First-principles data

compound & symmetry & case & method & remark & ΔE_sub [eV] \\
\hline
rhombohedral yttrium thallium indium bromide YTl2InBr6 & R3, rhombohedral & point defect Pb_In, 1/4 substitution & BEEF-vdW & doubtful: it includes the strain energy of another functional's geometry & 1.2 \\
tetragonal V2MoAu intermetallic & P4/mmm, tetragonal & point defect Zn_Au, 1/8 substitution & r2SCAN+D3(BJ)-ATM & - & 0.0 \\
monoclinic tin tungsten oxide SnWO5 & C2, monoclinic & point defect In_Sn, 1/4 substitution & WC & doubtful: it includes the strain energy of another functional's geometry & 1.9 \\
monoclinic KNa2PO3S & Cm, monoclinic & point defect Cl_S, 1/4 substitution & SevenNet-0+D3(BJ) (machine-learned potential) & - & -0.5 \\
tetragonal Cs2CaCl2I2 & I4/mmm, tetragonal & point defect Se_I, 1/10 substitution & r2SCAN+D3(BJ) & - & 2.7 \\
triclinic Pt5Se9Te & P1, triclinic & point defect Bi_Pt (site 5 of 5), 1/10 substitution & r2SCAN meta-GGA & doubtful: it includes the strain energy of another functional's geometry & 1.4 \\
Cd2AlBiO6 & R3 & In substituting for Cd (site 2 of 2), 1 in 8 & r2SCAN meta-GGA & - & -1.0 \\
orthorhombic MgGeN2 & - & point defect Be_Ge, 1/8 substitution & MACE-MPA-0 (machine-learned potential) & - & 2.0 \\
trigonal titanium palladium telluride TiPdTe4 & P-3m1, trigonal & point defect Sn_Ti, 1/4 substitution & vdW-DF2 & doubtful: it includes the strain energy of another functional's geometry & 1.7 \\
zirconium vanadium telluride ZrV2Te6 & - & point defect P_Te (next to 2 V and 1 Zr) in a sheet, 1/18 substitution & r2SCAN meta-GGA & - & 0.7 \\
Mg5ZnGa2 & P63/mmc & Au substituting for Mg (4-fold site), 1 in 30 & GGA-PBEsol & - & -0.7 \\
tetragonal CaBiO2I & I4mm, tetragonal & point defect Y_Ca, 1/5 substitution & MS2 & doubtful: it includes the strain energy of another functional's geometry & -0.4 \\